Simulation summary

Q: What does PBE+D3(BJ) give for NbReS2Se2 (R3m) (under an applied pressure of 1 GPa)?
A: The unit-cell parameter a is 3.301 Å, the length of lattice vector c is 34.82 Å, the mass density is 7.600 g cm⁻³, the average nearest-neighbor distance is 2.464 Å, the minimum first-shell coordination distance d_min of Se is 2.530 Å and the distance from Se to its farthest first-shell neighbor is 2.575 Å.